copper chromium selenide Cu2CrSe4, Bi(Cu) in a sheet, on 1 of 8 sublattice sites; r2SCAN+rVV10; work function φ 5.26 eV
zirconium tantalum sulfide Zr2TaS6, isolated sheet; WC; work function φ 5.28 eV
intermetallic Sr2CaAg6, slab cut parallel to the (10-10) plane, film thickness ca. 7 Å, Miller–Bravais indices {11-20} in the hexagonal parent, Cd substitution at the outermost Ag positions; DFT-LDA; work function φ 3.70 eV
(110)-oriented intermetallic CuAu5Sn4 surface [I4], 17.8 Å thick layer; N12; work function φ 4.02 eV
TaGe [P213], (001) surface, 5.1 Å film; r2SCAN meta-GGA; work function φ 4.05 eV
Cu2SnP2 [P-3m1], (10-11) surface, 5.9 Å film; GGA-PBEsol; work function φ 4.77 eV
PtTa2S6 [C2/m], sheet, 1 layer; SCAN+rVV10; work function φ 5.67 eV
(10-11)-oriented intermetallic Ti7Co6 surface [R-3m], 8.3 Å thick layer; HSE06 hybrid DFT; work function φ 3.48 eV
(100)-oriented intermetallic LaZr2Ir2 surface [I4/mmm], 4.5 Å thick layer; BEEF-vdW; work function φ 3.44 eV
intermetallic ScZrPtPd, slab cut parallel to the (110) plane, approx. thickness 9 Å, Ni instead of the outermost Pd; HSE06 hybrid DFT; work function φ 3.53 eV
(110)-oriented full-Heusler AlMn2Ti surface, 4.2 Å thick layer; GGA-PBEsol (remark: doubtful); work function φ 4.31 eV
ScNb2B4 [Immm], (010) surface, 5.0 Å film; r2SCAN+rVV10; work function φ 4.38 eV
(100)-oriented intermetallic LaY2In surface [I-4m2], 4.8 Å thick layer; GGA-PBEsol; work function φ 2.90 eV
(110)-oriented intermetallic Mn2Fe3Pt2Ni3 surface [P4mm], 7.3 Å thick layer; HSE06 hybrid DFT (remark: not the ground state); work function φ 4.38 eV
LaYSeS [R3m], (11-20) surface, 16.1 Å film; r2SCAN+SOC; work function φ 2.43 eV
scandium titanium germanide ScTiGe4, slab cut parallel to the (010) plane, approximately 9 Å thick, indexed in the ordered unit cell, with Lu on the outermost Sc sites; optB88-vdW; work function φ 4.15 eV
NbIr, (001) film, about 10 Å thick, with Ta for the outermost Nb; GGA-PBEsol; work function φ 4.33 eV
AsP [C2/m], isolated sheet, 5-layer stack; vdW-DF; work function φ 4.25 eV
(10-10)-oriented intermetallic Ti2NiAl3 surface [P63/mmc], 4.4 Å thick layer; GGA-PBEsol; work function φ 4.11 eV
(11-20)-oriented TaHfCN surface [R-3m], 6.3 Å thick layer; HSE06 hybrid DFT; work function φ 3.50 eV
(101)-oriented intermetallic CoPt5Cu4 surface [P4/mmm], 10.8 Å thick layer; HSE06 hybrid DFT (remark: doubtful: the cells may differ in a second way, such as a distortion that only some of them made, so their differences needn't come from the stated change); work function φ 4.92 eV
(001)-oriented intermetallic Nb4Au surface [C2/m], 21.7 Å thick layer; HSEsol; work function φ 3.68 eV
(11-20)-oriented intermetallic SrCaPtAl surface [R3m], 8.6 Å thick layer; GGA-PBEsol; work function φ 3.26 eV
Y5Sc4In4 [I4/m], (101) surface, 13.2 Å film; GGA-PBEsol; work function φ 3.18 eV